Calculated properties

When Mn_{Si} in sinoite (disilicon dinitride oxide) (net spin moment: 2 μB for charge +1, 3 μB for charge 0) is calculated with HISS (remark: such values missed their lab check), the vertical PL energy, conduction band electron captured by the defect at q = +1 is 5.25 eV, the Franck-Condon photoionization energy for electron release from charge 0 is 7.37 eV, the photon energy of vertical emission on hole capture at charge 0, if radiative is 0.06 eV and the vertical hole photoionization energy of the defect in charge state +1 is 2.18 eV.

We ran r²SCAN+rVV10 with HSE06 band edges on Mgᵢ in tetragonal GaAlSb₂ (P4̄m2, No. 115) (ordered alloy, chemical potentials referenced to the elemental phases) (remark: a lower state may be missing; the guest may have taken a host atom's site; not checked against measurements) and found that its formation energy ΔEf with the Fermi level at the center of the bandgap is 0.98 eV and its most stable charge state with the Fermi level at midgap is 0.00 e.

When Mg_{Zr} in monoclinic zirconia (P2₁/c, No. 14) (net spin moment: 0 μB for charge 0, 1 μB for charge -1) is calculated with HISS (remark: a lower electronic state was found; one charge is never the lowest (negative U); such values missed their lab check), the E_rel (q = 0, from the q = -1 geometry) is 3.66 eV.

We ran RPBE on orthorhombic Cu₃Sn (Pmmn, No. 59) (D0a, axes ordered b < c < a, [100] tension with all other stress components relaxed to zero) and found that its tensile stress (true) at 1% extension is 0.82 GPa, its tensile stress (true) at 2.5% extension is 1.92 GPa, its tensile stress (true) at 5% extension is 3.31 GPa, its tensile stress (true) at 7.5% extension is 4.23 GPa, its tensile stress (true) at 8.8% extension is 4.65 GPa and its tensile stress (true) at 10% extension is 4.92 GPa.

We ran r²SCAN on an O atom (bonded to 3 In; 2.99 Å from the defect) at interstitial H (charge +1; as a hydroxyl; nearest metals Ga at 2.4 Å, Ga at 2.5 Å, Zn at 2.9 Å, In at 3.1 Å and Ga at 3.2 Å) in amorphous 1:2:1 indium-gallium-zinc oxide (remark: such values missed their lab check; a learned potential made the glass; the sign means little, as η is near 1) and found that its NQCC C_Q for ¹⁷O is 4.30 MHz and its asymmetry parameter η of the electric field gradient tensor is 0.99.

When the etch step (*Si)(*SiH)Si(OH)2 + HF(g) → (*Si)SiF(OH)2 + *SiH2 (HF breaking the Si-Si chain bond; once the site has reacted with 1 H2O) on Si(110):H (1 H per top Si) (1.25 nm² slab model) is calculated with r²SCAN+rVV10, the ZPE correction to Ea (adsorbed state → TS) is -0.16 eV, the ΔZPE (separated reactants → TS) is -0.07 eV, the ΔE_ZPE of adsorption into the pre-reaction state is 0.09 eV and the ZPE correction to ΔE_rxn (product relative to separated reactants) is 0.04 eV.

We ran GGA-PBEsol on Clᵢ in alpha-quartz germanium dioxide (P3₁21, No. 152) (minimum-energy geometry along the jump path) (remark: a rival form or path lies close; not checked against measurements) and found that its Ω_rel for q = -1 with EF at the valence-band maximum is 34.5 Å3 and its charge-state -1 relaxation volume, Fermi level pinned to the conduction band edge is 29.5 Å3.

When a Zn atom (bonded to 4 O; 2.33 Å from the defect) at interstitial H (charge -1; as a hydroxyl; nearest metals Zn at 2.3 Å, Zn at 2.3 Å, Zn at 2.5 Å, Zn at 2.6 Å and Zn at 2.8 Å) in amorphous 2:1:3 indium-gallium-zinc oxide is calculated with HSE06 on r²SCAN geometries (remark: such values missed their lab check; a learned potential made the glass; metals trap two of the electrons, and in HSE06 such forms are almost never as stable as charge +1; includes a lasting rearrangement of the glass), the ⁶⁷Zn quadrupolar coupling constant C_Q is -30.3 MHz.

When (0001)-oriented wurtzite Al₀.₆₇Sc₀.₃₃N between short-circuited titanium-terminated TiN(111) electrodes (8 cation planes thick, ordered alloy with zigzag chains of the rarer cation, rock-salt TiN strained to fit the film, abrupt single-domain model, with 1/3 N removed and 1/3 O added for each outermost cation at its top interface, polarized toward the top interface) is calculated with RPBE on r²SCAN+rVV10 geometries (remark: not checked against measurements; the electrode is strained by up to 5.6%), the electric field across the film thickness (negative when opposing the polarisation) is 1.0 MV/cm.

When a slab of hexagonal wurtzite AlN(0001) in contact on both sides with the (0001) surface of short-circuited ruthenium electrodes (8 cation planes thick, hcp Ru strained to fit the film, abrupt single-domain model, with 1/3 N removed for each outermost cation at its top interface, polarized toward the top interface) is calculated with r²SCAN+rVV10 (remark: not checked against measurements; sensitive to the k-mesh in the reference capacitor), the change in electron barrier height at the top interface relative to the stoichiometric interface is -2.75 eV.

When the removal of one surface atom as MoBr5(g) on Br-covered Mo(211) at a coverage of 16.5 Br atoms/nm², starting from the clean surface (A = 0.97 nm² per surface cell) is calculated with rev-vdW-DF2//r²SCAN+rVV10 (remark: not checked against measurements; a rebuilt layer, which a real surface needn't reach; an upper bound), the E_rem, lowest value among the sites found, any ligands sourced from the surface is 1.86 eV.

We ran RPBE//r²SCAN+rVV10 on the reaction Mn* + Cl* + CF3COOH(g) → Mn(CF3COO)* + HCl(g) at a top Mn atom (originally bonded to 5 Cl) on (101̄4) MnCl₂ (A = 1.58 nm² per surface cell) (remark: not checked against measurements) and found that its reaction energy of the ligand's uptake is 0.73 eV.

We ran r²SCAN+rVV10 on a substrate-free HfO₂ film 6 cation layers thick, cut parallel to the (001) plane of the monoclinic P21/c crystal (2×1 cell, bare, 1 Al on Hf sites and 1 F on O sites per 53 Å² cell, dopants in the second cation layer) (remark: not checked against measurements) and found that its mean effective coordination number (ECoN) of Al is 5.0, its mean aluminum bond length ⟨d⟩ is 1.895 Å, its average q_Bader(Al) is 2.52 e, its mean cation coordination number of F is 2, its mean fluorine bond length ⟨d⟩ is 2.240 Å and its average q_Bader(F) is -0.82 e.

We ran DD-PBE0 on HSE06 geometries on W_{Si} in 3C-silicon carbide (F4̄3m, No. 216) (3C polytype, charge +1, spin 1/2, about D2d symmetry, nucleus: Si with 4 C at 1.88 to 1.89 Å, 4.36 Å from the atom with the most spin, mean of 4 alike) (remark: the isotropic part lacks core polarization) and found that its isotropic ²⁹Si hyperfine parameter A_iso is -1.50 MHz and its ²⁹Si anisotropic hyperfine parameter b (with A∥ = a + 2b) is -0.20 MHz.

When a freestanding 1.06 nm thick membrane with (011̄2) surface orientation, made of trigonal Pt₂Al₃ (P3̄m1, No. 164) (15-layer slab at 300 K, current in the [21̄1̄0] direction) is calculated with PBEsol + non-self-consistent spin-orbit coupling on rescaled r²SCAN geometries (remark: not checked against measurements), the ballistic conductance per unit width G/W is 6.24 G₀/nm, the ballistic conductance normalised to cross-sectional area is 0.458 ×10¹⁵ S/m², the specific ballistic conductance (G/A) divided by its bulk value is 0.958 and the fraction of bulk conductivity at the same constant scattering time is 0.643.

When one Ne atom in non-crystalline InGaZnO₄ (at one cell's bottleneck, in a ring of 2 Ga, 3 In, 1 Zn and 6 O atoms, centred 1.75 Å from the nearest atom of the undisturbed glass, closest contact Ne to O 2.27 Å) is calculated with PBE0-D3(BJ) on r²SCAN+rVV10 geometries (remark: not checked against measurements; a learned potential made the glass; bonds of the glass change; a lower path may be missing), the percolation barrier for permeation through the glass, measured from the free gas is 2.82 eV and the diffusion barrier (highest point on the lowest-barrier path through the glass, relative to the lowest-energy site) is 2.05 eV.

When Mg on Ga's site with added H near the interface of Al2O3 on GaN(0001) (in the GaN, 0.6 Å away from interface 1 with Al₂O₃, gallium face (0001)) is calculated with HSE (remark: one site in one model; not checked against measurements), the E_pass (vs. H₂ molecules, EF at GaN midgap, exothermic if negative) is -0.70 eV.

We ran ωB97M-V without VV10//ωB97X-D3(BJ) on gaseous PdF(hfac) (name: fluoro(hexafluoroacetylacetonato)palladium) and found that its net dipole moment is 3.24 D.

We ran ωB97M-V/SMD//B3LYP-D4 on the aqueous cleavage of the Ge-Ge bond of Ge(GeH₃)₃-GeH₃ (a cluster model of germanium) by F⁻ with NH₄⁺ (direct reaction with 1 M pre-associated etchant without forming an adduct, 3 extra explicit solvent waters) (remark: this method missed its lab check; no saddle was found, so a constrained structure stands in for it) and found that its Gibbs energy at 25 °C of transition state 1 (Ge–F formation with Ge–Ge scission) with respect to the infinitely separated reactants is 147.4 kJ mol⁻¹.

When the etch step Cl2(g) → Cl (on a further Ge) + Cl (on a further Ge), with the surface's Ge-Ge and Ge-Ge parted, and Ge-H formed (the first reaction of Cl2 near the Ge-Ge back bond of (*Ge)GeCl3; once the site has reacted with 2 HCl) on Ge(111):H (1 H per top Ge) (1.25 nm² slab model) is calculated with r²SCAN+rVV10 (remark: not checked against measurements), the E_ads of the reactant (negative if bound) is -0.31 eV and the product energy relative to the separated reactants is -0.81 eV.

We ran GGA-PBEsol on antipolar orthorhombic (Pbca) HfO2 with Si on 3.12% of the cation sites and Sn on 3.12% of the cation sites (stress-free, one quasi-random Hf30SiSnO64 cell) (remark: not checked against measurements) and found that its energy above the polar orthorhombic phase (Pca2_1) is -1.3 meV per formula unit.

When Feᵢ in beta-silicon nitride (neutral defect with 2 unpaired electrons, concentration 1 × 10²⁰ cm⁻³) is calculated with r²SCAN + T-matrix and Boltzmann transport (remark: this method missed its lab check; leaves out scattering by the defect's spin or reorientation; may not be converged in the phonon mesh; this method makes the pure crystal's conductivity far too high; rough, as an atom is too loosely held to be harmonic), the in-plane (⊥ c) lattice thermal conductivity at room temperature is 85.0 W m-1 K-1 and the lattice contribution to the thermal conductivity in the c direction at room temperature is 201 W m-1 K-1.

When a free-standing (201) film of 8 cation layers cut from antipolar orthorhombic (Pbca) Hf0.5Zr0.5O2 (indexed on a 10.0 × 5.2 × 5.1 Å cell, Hf and Zr in alternate planes, with 6 H2O taken up on each face per 75 Å² cell) is calculated with one-shot HSE06 on r²SCAN+rVV10 orbitals and geometries (remark: not checked against measurements; some molecules are loosely bound and turn easily; sensitive to the arrangement of H; the k-mesh can miss a band edge), the E_vac − E_CBM(bulk) at the surface with the higher vacuum level is 2.05 eV and the χ (bulk CBM, lower-E_vac side) is 1.82 eV.

When Cr_{Ni} in orthorhombic dinickel silicide (Pnma, No. 62) (lowest-energy inequivalent site) is calculated with RPBE on r²SCAN geometries (remark: not checked against measurements), the heat of solution of chromium (references: bulk Cr and bulk Ni) is 0.89 eV.

When gas-phase MoO₂I₂ + (CH₃)₃CNH₂ ⟶ MoO₂((CH₃)₃CNH)I + HI is calculated with ωB97M-V//ωB97X-D3(BJ) (remark: this method missed its lab check on transition metals' reaction enthalpies), the ΔH_rxn at 298 K is 10.7 kJ mol⁻¹, the ΔG_rxn (100 °C, 1 bar) is 20.0 kJ mol⁻¹, the ΔG_rxn (200 °C, 1 bar) is 22.8 kJ mol⁻¹, the ΔG_rxn (300 °C, 1 bar) is 25.5 kJ mol⁻¹ and the ΔG_rxn (400 °C, 1 bar) is 28.1 kJ mol⁻¹.

We ran r²SCAN+rVV10 on Pt_{Cd} in wurtzite cadmium sulfide (P6₃mc, No. 186) and found that its nearest-neighbor Pt-S distance (charge state 0) is 2.38 Å, its off-center distance of the Pt dopant, charge state 0 is 0.33 Å, its nearest-neighbor Pt-S distance (charge state -1) is 2.29 Å and its off-center distance of the Pt dopant, charge state -1 is 0.87 Å.

We ran GGA-PBEsol on Cl at the Σ3 (112)[1-10] symmetric tilt grain boundary in bcc W (one solute atom per 0.74 nm²) (remark: only its sign in r2SCAN was checked against measurements) and found that its ΔW_sep per solute atom (Rice-Wang), solute at the most stable site of either fracture surface, negative for embrittlement is -6.42 eV.

When the gas-phase abstraction Rh(EtCp)(chd) + H → Rh(cyclo[CH2CHCHCHCHCH])(EtCp) + H2 (chd: 1,3-cyclohexadiene) is calculated with PBE0-D3(BJ)//ωB97X-D3(BJ) (remark: the same calculation in ωB97M-V missed its lab check on transition metals' reaction enthalpies), the ΔH_rxn at 298 K is -81.0 kJ mol⁻¹.

When Mg_{Al} in theta-alumina (charge 0, spin 1/2, on the Al site with 6 O at a mean 1.93 Å, about C1 symmetry, nucleus: O with 2 Al at 1.83 to 1.96 Å and 1 Mg at 2.12 Å, with the most spin) is calculated with r²SCAN on HSE06 geometries (remark: HSE06, which gave the structure, may spread the hole too far), the ¹⁷O nuclear quadrupole coupling e²Qq/h is -9.23 MHz and the Voronoi atomic spin population ρ is 0.581 electrons.

When COOH* → CO₂* + H* on Rh(211) precovered with 5.6 CO/nm² (lateral cell area: 1.07 nm²) is calculated with r²SCAN+rVV10//rev-vdW-DF2 (remark: the same calculation in rev-vdW-DF2 missed its lab check on clean surfaces' barriers; the barrier may be too high, as the path starts above the reactants' lowest state; the slab's lower magnetic state isn't used; it binds differently on the clean surface), the transition-state energy relative to that on the clean surface, both referenced to the gas phase is 0.21 eV.

We ran ωB97X-D3(BJ) on the transition state of the gas-phase protolysis MoCp2Cl2 + HCl → MoCpCl3 + CpH (triplet channel) and found that its distance between the Mo and C atoms of the bond being broken is 2.33 Å, its bond order (Mayer) of the Mo–C bond undergoing cleavage is 0.88, its distance between the H and Cl atoms of the bond being broken is 1.43 Å, its bond order (Mayer) of the H–Cl bond undergoing cleavage is 0.63, its r_Mo–Cl (forming bond) is 2.50 Å and its Mayer bond order (MBO) of the Mo–Cl bond being formed is 0.63.

When Nᵢ in rhombohedral lanthanum aluminate (R3̄c, No. 167) (at the chemical-potential limit giving the lowest formation energy, Δμ(N) = -1.03 eV (elemental reference)) is calculated with r²SCAN with HSE06 band edges (remark: a lower state may be missing; the guest may have taken a host atom's site; not checked against measurements), the defect formation energy at the valence band maximum (q = -3) is 18.18 eV.